First-principles data

Ga2LiCo3 (P4/mmm, no. 123) by HSE06 => theoretical E_gap 0.00 eV